{"compound": "O13Te5Y2", "space_group": "P-1", "method": "r²SCAN+rVV10", "average on-site IFC (Y) [N/m]": 220, "average on-site IFC (Te) [N/m]": 448, "average on-site IFC (O) [N/m]": 205}
{"compound": "B2GeMgO6", "space_group": "R-3", "system": "temp. 300 K", "method": "DFT-r2SCAN", "frequency ω at which the normalized cumulative κL of 100 nm grains reaches 50% [cm^-1]": 153, "frequency ω at which the normalized cumulative κL of 100 nm grains reaches 90% [cm^-1]": 340}
{"compound": "CsAlMo2O8 (cesium aluminum molybdate)", "space_group": "P-3m1", "method": "DFT-r2SCAN", "ΔHf [eV/atom]": -2.45}
{"compound": "Sc2SiS", "space_group": "R-3m", "method": "HSE06 with spin–orbit coupling", "intrinsic a-axis thermopower at 300 K [μV/K]": -2, "intrinsic a-axis thermopower at 600 K [μV/K]": -4, "intrinsic a-axis thermopower at 900 K [μV/K]": -6, "Seebeck tensor component Scc at 300 K without doping [μV/K]": -11, "Seebeck tensor component Scc at 600 K without doping [μV/K]": -22, "Seebeck tensor component Scc at 900 K without doping [μV/K]": -34}
{"compound": "B2BiMnO6", "space_group": "P-1", "system": "temp. 600 K", "method": "r²SCAN+U", "lattice contribution to the thermal conductivity parallel to a [W m-1 K-1]": 2.9, "b-direction phonon thermal conductivity kph [W m-1 K-1]": 2.6, "lattice part of the thermal conductivity along c [W m-1 K-1]": 2.3}
{"compound": "GeS2 (germanium disulfide)", "space_group": "P4_2/nmc", "system": "electrons as charge carriers", "method": "HSE06 with spin–orbit coupling", "thermopower at 600 K for a doping level of 1e+18 cm⁻³ [μV/K]": -417, "thermopower at 600 K for a doping level of 1e+19 cm⁻³ [μV/K]": -230, "thermopower at 600 K for a doping level of 1e+20 cm⁻³ [μV/K]": -125, "thermopower at 600 K for a doping level of 1e+21 cm⁻³ [μV/K]": -97}
{"compound": "AgCd2InSe4", "space_group": "I-42m", "system": "temp. 300 K", "method": "r²SCAN+rVV10", "frequency ω at which the normalized cumulative κL of 100 nm grains reaches 50% [cm^-1]": 32, "frequency ω at which the normalized cumulative κL of 100 nm grains reaches 90% [cm^-1]": 96}
{"compound": "Au2F8Mg", "space_group": "P2_1/c", "system": "electrons as charge carriers", "method": "HSE06 with spin–orbit coupling", "thermopower at 300 K for a doping level of 1e+18 cm⁻³ [μV/K]": -710, "thermopower at 300 K for a doping level of 1e+19 cm⁻³ [μV/K]": -512, "thermopower at 300 K for a doping level of 1e+20 cm⁻³ [μV/K]": -314, "thermopower at 300 K for a doping level of 1e+21 cm⁻³ [μV/K]": -122}
{"compound": "thoreaulite (O6SnTa2)", "method": "DFT-r2SCAN", "powder d_eff [pm/V]": 0.00, "maximum second-order NLO coefficient d for co-polarized fundamental and SH waves [pm/V]": 0.00}
{"compound": "AlIn2O6Sc", "space_group": "R3", "method": "DFT-r2SCAN", "no": 2.055, "refractive index for polarisation parallel to the c-axis": 1.990}
{"compound": "CaMg2F6", "space_group": "C2/m", "method": "DFT-r2SCAN", "remark": "without LO-TO splitting", "highest phonon wavenumber at q = 0 (without LO–TO splitting) [cm^-1]": 564}
{"compound": "cubic spinel cadmium chromite", "system": "temp. 600 K", "method": "r²SCAN+U", "median mean free path of heat-carrying phonons [nm]": 28, "median velocity of the phonons responsible for heat conduction [km s⁻¹]": 3.0, "median lifetime of heat-carrying phonons [ps]": 8.8}
{"compound": "BaCaMgAsP", "space_group": "Cmc21", "system": "holes", "method": "HSE06 with spin–orbit coupling", "thermopower at 600 K for a doping level of 1e+18 cm⁻³ [μV/K]": 541, "thermopower at 600 K for a doping level of 1e+19 cm⁻³ [μV/K]": 346, "thermopower at 600 K for a doping level of 1e+20 cm⁻³ [μV/K]": 170, "thermopower at 600 K for a doping level of 1e+21 cm⁻³ [μV/K]": 56}
{"compound": "Bi2ZnO4", "space_group": "C2/m", "system": "electrons", "method": "r²SCAN with spin–orbit coupling", "thermopower at 300 K for a doping level of 1e+18 cm⁻³ [μV/K]": -461, "thermopower at 300 K for a doping level of 1e+19 cm⁻³ [μV/K]": -267, "thermopower at 300 K for a doping level of 1e+20 cm⁻³ [μV/K]": -106, "thermopower at 300 K for a doping level of 1e+21 cm⁻³ [μV/K]": -26}
{"compound": "BCuSe2", "space_group": "Pna2_1", "method": "DFT-r2SCAN", "remark": "signs depend on the cell's orientation", "13 component of the linear electro-optic tensor r [pm/V]": -0.60, "33 component of the linear electro-optic tensor r [pm/V]": 0.42, "51 component of the linear electro-optic tensor r [pm/V]": -0.41, "42 component of the linear electro-optic tensor r [pm/V]": -0.39, "23 component of the linear electro-optic tensor r [pm/V]": -0.26}
{"compound": "I4InLiO12", "space_group": "P-1", "system": "electrons as charge carriers", "method": "HSE06 with spin–orbit coupling", "highest power factor normalised by the relaxation time at 300 K [×10¹⁰ W/(m K² s)]": 7.2, "highest power factor normalised by the relaxation time at 600 K [×10¹⁰ W/(m K² s)]": 15, "highest power factor normalised by the relaxation time at 900 K [×10¹⁰ W/(m K² s)]": 20}
{"compound": "Ba7Nb4O21Ti2", "space_group": "R-3m", "system": "temp. 600 K", "method": "DFT-r2SCAN", "median mean free path of heat-carrying phonons [nm]": 11, "median velocity of the phonons responsible for heat conduction [km s⁻¹]": 2.7, "median lifetime of heat-carrying phonons [ps]": 3.8}
{"compound": "BaSb", "space_group": "P-62m", "system": "electrons as charge carriers", "method": "r²SCAN with spin–orbit coupling", "remark": "The undoped crystal's own electrons and holes change the coefficient by 10 μV/K or more up to 10¹⁹ per cm³ at 600 K and up to 10¹⁹ at 900 K, and the second set's often at heavier doping and lower temperature too. Those values hang on the gap, and on giving electrons and holes the same relaxation time. r2SCAN usually makes a gap too narrow. HSE06 gives these bands a gap of 0.51 eV", "thermopower at 900 K for a doping level of 1e+18 cm⁻³ [μV/K]": -244, "thermopower at 900 K for a doping level of 1e+19 cm⁻³ [μV/K]": -279, "thermopower at 900 K for a doping level of 1e+20 cm⁻³ [μV/K]": -240, "thermopower at 900 K for a doping level of 1e+21 cm⁻³ [μV/K]": -95}
{"compound": "Ba2FeN2", "space_group": "C2/m", "method": "r²SCAN+U and HSE06", "max. polar LO freq. [cm^-1]": 627}
{"compound": "AgNa2O7P2", "space_group": "C2/c", "system": "temp. 300 K", "method": "DFT-r2SCAN", "50% thermal conductivity accumulation frequency [cm^-1]": 44, "90% thermal conductivity accumulation frequency [cm^-1]": 182}
{"compound": "CaInRh", "space_group": "Pnma", "method": "DFT-r2SCAN", "0 K compliance matrix element S11 [1/TPa]": 13.1, "0 K compliance matrix element S22 [1/TPa]": 23.1, "0 K compliance matrix element S33 [1/TPa]": 17.7, "0 K compliance matrix element S12 [1/TPa]": -4.37, "0 K compliance matrix element S13 [1/TPa]": -3.03, "0 K compliance matrix element S23 [1/TPa]": -12.9}
{"compound": "O8SnW2", "space_group": "P2/c", "system": "temp. 300 K", "method": "DFT-r2SCAN", "size of cubic forces relative to harmonic forces in per cent for classical thermal motion": 13, "Γ_4ph as a percentage of Γ_total for heat-carrying phonons": 4, "percentage contribution of tunneling to thermal conductivity": 3}
{"compound": "Ag2HgSe4Si", "space_group": "I-42m", "method": "r²SCAN+rVV10", "Si–Se nearest-neighbor distance [angstrom]": 2.29, "Ag–Se nearest-neighbor distance [angstrom]": 2.62, "Hg–Se nearest-neighbor distance [angstrom]": 2.70}
{"compound": "alpha-vanadium pentoxide", "system": "electrons as charge carriers", "method": "r²SCAN with spin–orbit coupling", "thermopower at 900 K for a doping level of 1e+18 cm⁻³ [μV/K]": -779, "thermopower at 900 K for a doping level of 1e+19 cm⁻³ [μV/K]": -581, "thermopower at 900 K for a doping level of 1e+20 cm⁻³ [μV/K]": -383, "thermopower at 900 K for a doping level of 1e+21 cm⁻³ [μV/K]": -192}